SrPtP (P2_13); r²SCAN; abs. cross section per particle volume (small sphere in water, 400–700 nm): 16 μm²/μm³; abs. cross section per particle volume (small sphere in water, 700–1350 nm): 8.3 μm²/μm³
LaBrCl2 (P2_1/m); r²SCAN+rVV10; nearest-neighbour La–Cl distance: 2.94 Å; nearest-neighbour La–Br distance: 3.10 Å
SrTaO2N (Ima2); r²SCAN; ∂E_g/∂p: 9.0 meV/GPa; theoretical change in band gap per unit volumetric strain: -1.72 eV; theoretical dE_g^dir/d ln V: -2.15 eV; inverse volume compressibility: 191 GPa
Sr3LaAl3TaO12 (Amm2); HSE; highest O on-site moment magnitude within atom-centered spheres: 0.22 Bohr magnetons
C2H8Cl2CuN4 (C2/c); HSE; theoretical band gap: 3.06 eV
SbH3SO4F6 (P-1); r²SCAN+rVV10; nearest-neighbour H–O distance: 1.00 Å; nearest-neighbour S–O distance: 1.41 Å; nearest-neighbour H–F distance: 1.53 Å; nearest-neighbour Sb–F distance: 1.87 Å
Fe3Ni (Immm); r²SCAN; unscreened intraband plasma energy: 6.90 eV; lowest principal unscreened plasma frequency: 6.68 eV; energy of the lowest plasmon mode: 8.74 eV; plasmonic FOM (−Re ε/Im ε) at 633 nm: 0.32; fraction of incident sunlight absorbed by an opaque specimen: 34 %; VLT (10 nm film): 27 %
ZnIn6Sn (C2/m), 119Sn Mössbauer spectrum; r²SCAN; Sn isomer shift relative to CaSnO3 or SnO2: 2.77 mm/s; Sn Mössbauer ΔE_Q: 0.52 mm/s; tin electric field gradient (V_zz): -6.05 ×10²¹ V/m²; EFG asymmetry (Sn): 0.48